Computed values

At the r2SCAN meta-GGA level, Mn$_2$PtZn (F$\bar{4}$3m) shows a Drude plasma energy ħΩ_p of 5.84 eV, a v$_F$,rms of 5.70 ×10⁵ m/s, a product of electrical resistivity ρ and carrier mean free path λ of 8.73 ×10⁻¹⁶ Ω m² and a spin polarization of the current of -8 %.
According to r2SCAN meta-GGA, RaAg$_4$S$_3$ (Cmcm) has a mean Bader effective charge Q$_B$ of Ag of 0.32 e, a mean Bader effective charge Q$_B$ of Ra of 1.54 e and a mean Bader effective charge Q$_B$ of S of -0.94 e.
According to r2SCAN+rVV10, In$_2$ZrS$_3$ (P2$_1$/m) has a mean Bader effective charge Q$_B$ of In of 0.66 e, a mean Bader effective charge Q$_B$ of Zr of 2.16 e and a mean Bader effective charge Q$_B$ of S of -1.16 e.
At the r2SCAN meta-GGA level, Mn$_4$Co$_8$Al$_3$Ge (R$\bar{3}$m) shows a total magnetic moment per atom of 1.08 μB/atom.
According to r2SCAN+U, Sr2SmCu2GaO7 (Ima2, #46) has a heat of formation of -2.42 eV per atom.
At the r2SCAN+rVV10 level, Ca$_5$GeBr$_{12}$ (C2/m) shows an effective mass of electrons of 2.30 m_e.
At the r2SCAN+U level, Sr$_2$FeWO$_6$ (P$\bar{1}$) shows a m*$_h$ (3° off [1$\bar{1}$$\bar{1}$]) of 15 m_e and a hole eff. mass (2° from a) of 25 m_e.
At the HSE06 hybrid DFT level, Ag$_3$(O$_2$)F$_2$ (C2/m) shows a computed smallest direct gap of 0.81 eV.
According to r2SCAN meta-GGA, LaScRuO$_6$ (P312) has a rigidity modulus of 47.0 GPa, a modulus of elasticity of 126 GPa, a lateral contraction ratio ν of 0.34, a density ρ of 5.12 g cm⁻³, a bulk modulus of elasticity of 130 GPa and a universal anisotropic index of 0.76.
According to r2SCAN meta-GGA, Nb$_3$Mn$_2$Ru (P4/mmm) has a Mn-site V$_{zz}$ of 0.00 ×10²¹ V/m², a Ru-site V$_{zz}$ of 0.84 ×10²¹ V/m², an asymmetry parameter η of the Ru EFG tensor of 0.00, a magnitude of e²qQ/h at the Ru site of 9.38 MHz and a highest nuclear quadrupole resonance frequency of ruthenium of 2.81 MHz.
According to r2SCAN meta-GGA, BaIrF6 (R-3m) has a fully spin-polarised energy range at the top of the valence band of 0.26 eV and a CBM offset between the two spin channels of 2.48 eV.
According to r2SCAN meta-GGA, La$_5$Ni$_5$Cu$_2$ (C2/m) has a width of the hyperbolic region of 0.00 eV and a ⟨ε$_2$^inter⟩ (800–2500 nm) of 38.
According to r2SCAN meta-GGA, Ag$_3$NbO$_4$ (C2/c) has a C46 of 4.4 GPa.
At the r2SCAN meta-GGA level, Ac$_3$NpO$_6$Cl$_3$ (P6$_3$/m) shows a spacing between the uppermost valence band and the next one of like spin of 0.74 eV.
At the r2SCAN+U level, V$_6$O$_7$F$_5$ (P1) shows a closest V–O contact distance of 1.79 Å and a closest V–F contact distance of 2.02 Å.
At the r2SCAN meta-GGA level, the La-Mg-Au-Sn compound LaMgAu4Sn2 (#166) shows a bulk modulus B$_0$ of 80 GPa.